{"formula": "magnesium oxide", "case": "rhodium incorporated on the magnesium sublattice, defect charge +1, concentration 1e20 cm⁻³, carrier-phonon scattering not included", "xc": "PBEsol (partly with r2SCAN force constants) + T-matrix and Boltzmann transport", "remark": "the same calculation in r2SCAN missed its lab check on dopants that give free carriers; the defect's scattering is probably a little low", "average defect scattering rate of 2 THz phonons from the force-constant difference alone [ns⁻¹]": 0.079, "average defect scattering rate of 3 THz phonons from the force-constant difference alone [ns⁻¹]": 0.33, "average defect scattering rate of 4 THz phonons from the force-constant difference alone [ns⁻¹]": 0.96, "average defect scattering rate of 6 THz phonons from the force-constant difference alone [ns⁻¹]": 4.9, "average defect scattering rate of 8 THz phonons from the force-constant difference alone [ns⁻¹]": 22, "average defect scattering rate of 12 THz phonons from the force-constant difference alone [ns⁻¹]": 98}
{"formula": "gallium arsenide", "case": "silicon incorporated on the gallium sublattice, defect charge +1, concentration 1e20 cm⁻³, carrier-phonon scattering not included", "xc": "r2SCAN + T-matrix and Boltzmann transport", "remark": "this method missed its lab check on dopants that give free carriers; the defect's scattering is probably a little low", "average defect scattering rate of 0.5 THz phonons from the force-constant difference alone [ns⁻¹]": 0.0016, "average defect scattering rate of 1 THz phonons from the force-constant difference alone [ns⁻¹]": 0.029, "average defect scattering rate of 1.5 THz phonons from the force-constant difference alone [ns⁻¹]": 0.32, "average defect scattering rate of 2 THz phonons from the force-constant difference alone [ns⁻¹]": 4.0, "average defect scattering rate of 3 THz phonons from the force-constant difference alone [ns⁻¹]": 17, "average defect scattering rate of 4 THz phonons from the force-constant difference alone [ns⁻¹]": 1.1}
{"formula": "zinc-blende boron phosphide", "case": "tungsten incorporated on the boron sublattice, defect charge -1, concentration 1e20 cm⁻³, carrier-phonon scattering not included", "xc": "HSE06 (partly with r2SCAN force constants) + T-matrix and Boltzmann transport", "remark": "the same calculation in r2SCAN missed its lab check on dopants that give free carriers; from a small supercell, whose images affect the defect strongly", "average defect scattering rate of 1.5 THz phonons from the force-constant difference alone [ns⁻¹]": 0.094, "average defect scattering rate of 2 THz phonons from the force-constant difference alone [ns⁻¹]": 0.30, "average defect scattering rate of 3 THz phonons from the force-constant difference alone [ns⁻¹]": 1.6, "average defect scattering rate of 4 THz phonons from the force-constant difference alone [ns⁻¹]": 5.5, "average defect scattering rate of 6 THz phonons from the force-constant difference alone [ns⁻¹]": 110, "average defect scattering rate of 8 THz phonons from the force-constant difference alone [ns⁻¹]": 190}
{"formula": "4H-silicon carbide", "case": "molybdenum incorporated on the carbon sublattice, 4H polytype, hexagonal C site, charge state +2, Mo relaxed off-center, resembling a vacancy-interstitial pair, free-carrier scattering neglected, defect concentration 1×10²⁰ cm⁻³", "xc": "PBEsol (partly with r2SCAN force constants) + T-matrix and Boltzmann transport", "remark": "the same calculation in r2SCAN missed its lab check on dopants that give free carriers; the defect's scattering is probably a little low; from a small supercell, whose images affect the defect strongly", "average defect scattering rate of 2 THz phonons from the force-constant difference alone [ns⁻¹]": 0.93, "average defect scattering rate of 3 THz phonons from the force-constant difference alone [ns⁻¹]": 7.5, "average defect scattering rate of 4 THz phonons from the force-constant difference alone [ns⁻¹]": 110, "average defect scattering rate of 6 THz phonons from the force-constant difference alone [ns⁻¹]": 100, "average defect scattering rate of 8 THz phonons from the force-constant difference alone [ns⁻¹]": 180, "average defect scattering rate of 12 THz phonons from the force-constant difference alone [ns⁻¹]": 180}
{"formula": "beta-gallium oxide", "case": "hydrogen incorporated on the oxygen sublattice, threefold-coordinated O site with two tetrahedral Ga neighbors, +1 charge state, free-carrier scattering neglected, defect concentration 1×10²⁰ cm⁻³", "xc": "HSE06 (partly with r2SCAN force constants) + T-matrix and Boltzmann transport", "remark": "the same calculation in r2SCAN missed its lab check on dopants that give free carriers; the defect's scattering is probably a little low", "average defect scattering rate of 1.5 THz phonons from the force-constant difference alone [ns⁻¹]": 0.92, "average defect scattering rate of 2 THz phonons from the force-constant difference alone [ns⁻¹]": 3.3, "average defect scattering rate of 3 THz phonons from the force-constant difference alone [ns⁻¹]": 41, "average defect scattering rate of 4 THz phonons from the force-constant difference alone [ns⁻¹]": 50, "average defect scattering rate of 6 THz phonons from the force-constant difference alone [ns⁻¹]": 54}
{"formula": "gallium phosphide", "case": "boron incorporated on the phosphorus sublattice, defect charge -2, concentration 1e20 cm⁻³, carrier-phonon scattering not included", "xc": "PBEsol (partly with r2SCAN force constants) + T-matrix and Boltzmann transport", "remark": "the same calculation in r2SCAN missed its lab check on dopants that give free carriers; the defect's scattering is probably a little low", "average defect scattering rate of 0.5 THz phonons from the force-constant difference alone [ns⁻¹]": 0.0010, "average defect scattering rate of 1 THz phonons from the force-constant difference alone [ns⁻¹]": 0.029, "average defect scattering rate of 1.5 THz phonons from the force-constant difference alone [ns⁻¹]": 0.20, "average defect scattering rate of 2 THz phonons from the force-constant difference alone [ns⁻¹]": 2.6, "average defect scattering rate of 3 THz phonons from the force-constant difference alone [ns⁻¹]": 38}
{"formula": "monoclinic zirconia", "case": "nitrogen incorporated on the oxygen sublattice, O_3c site, defect charge -1, N_def = 1×10²⁰ cm⁻³, scattering by carriers omitted", "xc": "HSE06 (partly with r2SCAN force constants) + T-matrix and Boltzmann transport", "remark": "the same calculation in r2SCAN missed its lab check on dopants that give free carriers; the defect's scattering is probably a little low; the host's anharmonic force constants fit less well than usual", "average defect scattering rate of 1.5 THz phonons from the force-constant difference alone [ns⁻¹]": 0.17, "average defect scattering rate of 2 THz phonons from the force-constant difference alone [ns⁻¹]": 0.55, "average defect scattering rate of 3 THz phonons from the force-constant difference alone [ns⁻¹]": 4.4, "average defect scattering rate of 4 THz phonons from the force-constant difference alone [ns⁻¹]": 23, "average defect scattering rate of 6 THz phonons from the force-constant difference alone [ns⁻¹]": 19, "average defect scattering rate of 8 THz phonons from the force-constant difference alone [ns⁻¹]": 21}
{"formula": "AlSb", "sg": "F-43m", "case": "As on Al's site, neutral, 1e20 defects/cm³", "xc": "HSE06 (partly with r2SCAN force constants) + T-matrix and Boltzmann transport", "remark": "the same calculation in r2SCAN missed its lab check; from a small supercell, whose images affect the defect strongly", "average defect scattering rate of 0.5 THz phonons from the force-constant difference alone [ns⁻¹]": 0.45, "average defect scattering rate of 1 THz phonons from the force-constant difference alone [ns⁻¹]": 16, "average defect scattering rate of 1.5 THz phonons from the force-constant difference alone [ns⁻¹]": 170, "average defect scattering rate of 2 THz phonons from the force-constant difference alone [ns⁻¹]": 75, "average defect scattering rate of 3 THz phonons from the force-constant difference alone [ns⁻¹]": 47}
{"formula": "zinc-blende GeSi", "case": "carbon incorporated on the germanium sublattice, ordered cell, neutral defect density 1e20 cm⁻³", "xc": "r2SCAN + T-matrix and Boltzmann transport", "remark": "this method missed its lab check; the real, disordered material conducts heat much less well", "average defect scattering rate of 0.5 THz phonons from the force-constant difference alone [ns⁻¹]": 0.0013, "average defect scattering rate of 1 THz phonons from the force-constant difference alone [ns⁻¹]": 0.026, "average defect scattering rate of 1.5 THz phonons from the force-constant difference alone [ns⁻¹]": 0.20, "average defect scattering rate of 2 THz phonons from the force-constant difference alone [ns⁻¹]": 1.2, "average defect scattering rate of 3 THz phonons from the force-constant difference alone [ns⁻¹]": 22, "average defect scattering rate of 4 THz phonons from the force-constant difference alone [ns⁻¹]": 71}
{"formula": "cubic boron arsenide", "sg": "F-43m, #216", "case": "cobalt incorporated on the boron sublattice, defect conc. 1E20/cm3, q = -1, 3 unpaired e⁻, excl. free-carrier scattering", "xc": "PBEsol (partly with r2SCAN force constants) + T-matrix and Boltzmann transport", "remark": "the same calculation in r2SCAN missed its lab check on dopants that give free carriers; leaves out scattering by the defect's spin or reorientation; from a small supercell, whose images affect the defect strongly", "average defect scattering rate of 1.5 THz phonons from the force-constant difference alone [ns⁻¹]": 0.23, "average defect scattering rate of 2 THz phonons from the force-constant difference alone [ns⁻¹]": 0.78, "average defect scattering rate of 3 THz phonons from the force-constant difference alone [ns⁻¹]": 6.1, "average defect scattering rate of 4 THz phonons from the force-constant difference alone [ns⁻¹]": 85, "average defect scattering rate of 6 THz phonons from the force-constant difference alone [ns⁻¹]": 47, "average defect scattering rate of 8 THz phonons from the force-constant difference alone [ns⁻¹]": 27}
{"formula": "aluminum arsenide", "case": "antimony incorporated on the arsenic sublattice, uncharged defects, concentration 1×10^20 cm^-3", "xc": "PBEsol (partly with r2SCAN force constants) + T-matrix and Boltzmann transport", "remark": "the same calculation in r2SCAN missed its lab check", "average defect scattering rate of 0.5 THz phonons from the force-constant difference alone [ns⁻¹]": 0.0016, "average defect scattering rate of 1 THz phonons from the force-constant difference alone [ns⁻¹]": 0.033, "average defect scattering rate of 1.5 THz phonons from the force-constant difference alone [ns⁻¹]": 0.30, "average defect scattering rate of 2 THz phonons from the force-constant difference alone [ns⁻¹]": 3.1, "average defect scattering rate of 3 THz phonons from the force-constant difference alone [ns⁻¹]": 17, "average defect scattering rate of 4 THz phonons from the force-constant difference alone [ns⁻¹]": 15}
{"formula": "boron nitride", "sg": "F-43m, #216", "case": "fluorine incorporated on the nitrogen sublattice, defect charge +2, concentration 1e20 cm⁻³, carrier-phonon scattering not included", "xc": "HSE06 (partly with r2SCAN force constants) + T-matrix and Boltzmann transport", "remark": "the same calculation in r2SCAN missed its lab check on dopants that give free carriers; the defect's scattering is probably a little low", "average defect scattering rate of 3 THz phonons from the force-constant difference alone [ns⁻¹]": 0.85, "average defect scattering rate of 4 THz phonons from the force-constant difference alone [ns⁻¹]": 4.0, "average defect scattering rate of 6 THz phonons from the force-constant difference alone [ns⁻¹]": 300, "average defect scattering rate of 8 THz phonons from the force-constant difference alone [ns⁻¹]": 60, "average defect scattering rate of 12 THz phonons from the force-constant difference alone [ns⁻¹]": 22, "average defect scattering rate of 16 THz phonons from the force-constant difference alone [ns⁻¹]": 83}
{"formula": "wurtzite AlN", "sg": "P63mc", "case": "O on N's site, charge +1, no free-carrier scattering, 1e20 defects/cm³", "xc": "r2SCAN + T-matrix and Boltzmann transport", "remark": "this method missed its lab check on dopants that give free carriers; the defect's scattering is probably a little low", "average defect scattering rate of 2 THz phonons from the force-constant difference alone [ns⁻¹]": 0.024, "average defect scattering rate of 3 THz phonons from the force-constant difference alone [ns⁻¹]": 0.15, "average defect scattering rate of 4 THz phonons from the force-constant difference alone [ns⁻¹]": 0.51, "average defect scattering rate of 6 THz phonons from the force-constant difference alone [ns⁻¹]": 3.3, "average defect scattering rate of 8 THz phonons from the force-constant difference alone [ns⁻¹]": 26, "average defect scattering rate of 12 THz phonons from the force-constant difference alone [ns⁻¹]": 24}
{"formula": "silicon", "case": "tellurium substitutional, defect charge +1, spin moment 1 μB, 1×10²⁰ defects per cm³, phonon-electron scattering not included", "xc": "PBEsol (partly with r2SCAN force constants) + T-matrix and Boltzmann transport", "remark": "the same calculation in r2SCAN missed its lab check on dopants that give free carriers; leaves out scattering by the defect's spin or reorientation; from a small supercell, whose images affect the defect strongly; sensitive to a small gap between the defect's levels", "average defect scattering rate of 1 THz phonons from the force-constant difference alone [ns⁻¹]": 0.19, "average defect scattering rate of 1.5 THz phonons from the force-constant difference alone [ns⁻¹]": 1.1, "average defect scattering rate of 2 THz phonons from the force-constant difference alone [ns⁻¹]": 4.9, "average defect scattering rate of 3 THz phonons from the force-constant difference alone [ns⁻¹]": 140, "average defect scattering rate of 4 THz phonons from the force-constant difference alone [ns⁻¹]": 79, "average defect scattering rate of 6 THz phonons from the force-constant difference alone [ns⁻¹]": 67}
{"formula": "germanium", "case": "aluminum at an interstitial site, defect charge +1, concentration 1e20 cm⁻³, carrier-phonon scattering not included", "xc": "HSE06 (partly with r2SCAN force constants) + T-matrix and Boltzmann transport", "remark": "the same calculation in r2SCAN missed its lab check on dopants that give free carriers; from a small supercell, whose images affect the defect strongly", "average defect scattering rate of 0.5 THz phonons from the force-constant difference alone [ns⁻¹]": 0.018, "average defect scattering rate of 1 THz phonons from the force-constant difference alone [ns⁻¹]": 0.27, "average defect scattering rate of 1.5 THz phonons from the force-constant difference alone [ns⁻¹]": 2.2, "average defect scattering rate of 2 THz phonons from the force-constant difference alone [ns⁻¹]": 39, "average defect scattering rate of 3 THz phonons from the force-constant difference alone [ns⁻¹]": 40, "average defect scattering rate of 4 THz phonons from the force-constant difference alone [ns⁻¹]": 60}
{"formula": "C", "sg": "Fd-3m", "case": "Li on C's site, charge +1, 2 unpaired electrons, Li relaxed off the site, no free-carrier scattering, 1e20 defects/cm³", "xc": "HSE06 (partly with r2SCAN force constants) + T-matrix and Boltzmann transport", "remark": "the same calculation in r2SCAN missed its lab check on dopants that give free carriers; leaves out scattering by the defect's spin or reorientation; from a small supercell, whose images affect the defect strongly; rough, as a distortion around the defect is nearly unstable", "average defect scattering rate of 4 THz phonons from the force-constant difference alone [ns⁻¹]": 0.68, "average defect scattering rate of 6 THz phonons from the force-constant difference alone [ns⁻¹]": 4.3, "average defect scattering rate of 8 THz phonons from the force-constant difference alone [ns⁻¹]": 20, "average defect scattering rate of 12 THz phonons from the force-constant difference alone [ns⁻¹]": 210, "average defect scattering rate of 16 THz phonons from the force-constant difference alone [ns⁻¹]": 150, "average defect scattering rate of 24 THz phonons from the force-constant difference alone [ns⁻¹]": 120}
{"formula": "zinc-blende GaSb", "sg": "F-43m", "case": "B on Sb's site, charge -2, no free-carrier scattering, 1e20 defects/cm³", "xc": "r2SCAN + T-matrix and Boltzmann transport", "remark": "this method missed its lab check on dopants that give free carriers; the defect's scattering is probably a little low", "average defect scattering rate of 0.5 THz phonons from the force-constant difference alone [ns⁻¹]": 0.018, "average defect scattering rate of 1 THz phonons from the force-constant difference alone [ns⁻¹]": 0.48, "average defect scattering rate of 1.5 THz phonons from the force-constant difference alone [ns⁻¹]": 12, "average defect scattering rate of 2 THz phonons from the force-constant difference alone [ns⁻¹]": 57, "average defect scattering rate of 3 THz phonons from the force-constant difference alone [ns⁻¹]": 5.4}
{"formula": "indium phosphide", "case": "magnesium at an interstitial site, defect charge +2, concentration 1e20 cm⁻³, carrier-phonon scattering not included", "xc": "PBEsol (partly with r2SCAN force constants) + T-matrix and Boltzmann transport", "remark": "the same calculation in r2SCAN missed its lab check on dopants that give free carriers; the defect's scattering is probably a little low", "average defect scattering rate of 0.5 THz phonons from the force-constant difference alone [ns⁻¹]": 0.019, "average defect scattering rate of 1 THz phonons from the force-constant difference alone [ns⁻¹]": 0.71, "average defect scattering rate of 1.5 THz phonons from the force-constant difference alone [ns⁻¹]": 20, "average defect scattering rate of 2 THz phonons from the force-constant difference alone [ns⁻¹]": 72, "average defect scattering rate of 3 THz phonons from the force-constant difference alone [ns⁻¹]": 30}
{"formula": "c-indium oxide", "case": "antimony incorporated on the indium sublattice, 1 × 10²⁰ cm⁻³ defects in the +2 charge state on S6 indium sites, excluding phonon scattering by free carriers", "xc": "HSE06 (partly with r2SCAN force constants) + T-matrix and Boltzmann transport", "remark": "the same calculation in r2SCAN missed its lab check on dopants that give free carriers; the defect's scattering is probably a little low", "average defect scattering rate of 0.5 THz phonons from the force-constant difference alone [ns⁻¹]": 0.0061, "average defect scattering rate of 1 THz phonons from the force-constant difference alone [ns⁻¹]": 0.10, "average defect scattering rate of 1.5 THz phonons from the force-constant difference alone [ns⁻¹]": 0.54, "average defect scattering rate of 2 THz phonons from the force-constant difference alone [ns⁻¹]": 1.9, "average defect scattering rate of 3 THz phonons from the force-constant difference alone [ns⁻¹]": 19, "average defect scattering rate of 4 THz phonons from the force-constant difference alone [ns⁻¹]": 53}
{"formula": "beta-silicon nitride", "sg": "P6_3/m, #176", "case": "tin incorporated on the silicon sublattice, uncharged defects, concentration 1×10^20 cm^-3", "xc": "PBEsol (partly with r2SCAN force constants) + T-matrix and Boltzmann transport", "remark": "the same calculation in r2SCAN missed its lab check; this method makes the pure crystal's conductivity far too high", "average defect scattering rate of 2 THz phonons from the force-constant difference alone [ns⁻¹]": 0.59, "average defect scattering rate of 3 THz phonons from the force-constant difference alone [ns⁻¹]": 6.3, "average defect scattering rate of 4 THz phonons from the force-constant difference alone [ns⁻¹]": 11, "average defect scattering rate of 6 THz phonons from the force-constant difference alone [ns⁻¹]": 110, "average defect scattering rate of 8 THz phonons from the force-constant difference alone [ns⁻¹]": 120, "average defect scattering rate of 12 THz phonons from the force-constant difference alone [ns⁻¹]": 80}
{"formula": "indium gallium zinc oxide", "sg": "R3m, #160", "case": "antimony incorporated on the zinc sublattice, ordered model, q = +3, n_def = 1×10²⁰ cm⁻³, without phonon-carrier scattering", "xc": "r2SCAN + T-matrix and Boltzmann transport", "remark": "this method missed its lab check on dopants that give free carriers; the defect's scattering is probably a little low; the real, disordered material conducts heat much less well", "average defect scattering rate of 0.5 THz phonons from the force-constant difference alone [ns⁻¹]": 0.071, "average defect scattering rate of 1 THz phonons from the force-constant difference alone [ns⁻¹]": 1.2, "average defect scattering rate of 1.5 THz phonons from the force-constant difference alone [ns⁻¹]": 9.1, "average defect scattering rate of 2 THz phonons from the force-constant difference alone [ns⁻¹]": 63, "average defect scattering rate of 3 THz phonons from the force-constant difference alone [ns⁻¹]": 74, "average defect scattering rate of 4 THz phonons from the force-constant difference alone [ns⁻¹]": 97}
{"formula": "zinc-blende aluminum phosphide", "case": "carbon incorporated on the aluminum sublattice, defect charge +1, concentration 1e20 cm⁻³, carrier-phonon scattering not included", "xc": "PBEsol (partly with r2SCAN force constants) + T-matrix and Boltzmann transport", "remark": "the same calculation in r2SCAN missed its lab check on dopants that give free carriers; the defect's scattering is probably a little low", "average defect scattering rate of 1 THz phonons from the force-constant difference alone [ns⁻¹]": 0.059, "average defect scattering rate of 1.5 THz phonons from the force-constant difference alone [ns⁻¹]": 0.41, "average defect scattering rate of 2 THz phonons from the force-constant difference alone [ns⁻¹]": 2.0, "average defect scattering rate of 3 THz phonons from the force-constant difference alone [ns⁻¹]": 31, "average defect scattering rate of 4 THz phonons from the force-constant difference alone [ns⁻¹]": 98, "average defect scattering rate of 6 THz phonons from the force-constant difference alone [ns⁻¹]": 120}
{"formula": "argutite (germanium dioxide)", "case": "aluminum incorporated on the germanium sublattice, defect charge -1, concentration 1e20 cm⁻³, carrier-phonon scattering not included", "xc": "PBEsol (partly with r2SCAN force constants) + T-matrix and Boltzmann transport", "remark": "the same calculation in r2SCAN missed its lab check on dopants that give free carriers; the defect's scattering is probably a little low", "average defect scattering rate of 1.5 THz phonons from the force-constant difference alone [ns⁻¹]": 0.045, "average defect scattering rate of 2 THz phonons from the force-constant difference alone [ns⁻¹]": 0.12, "average defect scattering rate of 3 THz phonons from the force-constant difference alone [ns⁻¹]": 0.71, "average defect scattering rate of 4 THz phonons from the force-constant difference alone [ns⁻¹]": 3.4, "average defect scattering rate of 6 THz phonons from the force-constant difference alone [ns⁻¹]": 17, "average defect scattering rate of 8 THz phonons from the force-constant difference alone [ns⁻¹]": 16}
{"formula": "wurtzite ZnO", "sg": "P63mc", "case": "Ti on Zn's site, charge +2, no free-carrier scattering, 1e20 defects/cm³", "xc": "HSE06 (partly with r2SCAN force constants) + T-matrix and Boltzmann transport", "remark": "the same calculation in r2SCAN missed its lab check on dopants that give free carriers; the defect's scattering is probably a little low; the longest shear waves are probably too slow", "average defect scattering rate of 0.5 THz phonons from the force-constant difference alone [ns⁻¹]": 0.026, "average defect scattering rate of 1 THz phonons from the force-constant difference alone [ns⁻¹]": 0.27}